DFT results

At the r2SCAN level, SrCaAuZn3 in Cm (remark: doubtful: the cell and its end members may not have kept one structure) shows an energy of mixing from Ca2AuZn3 and Sr2AuZn3 in the Cm structure of 16.16 meV/atom. According to PBEsol, Sr3CaAu2Zn6 in Pm (remark: doubtful: the cell and its end members may not have kept one structure) has an energy of mixing from Ca2AuZn3 and Sr2AuZn3 in the Cm structure of 1.124 meV/atom.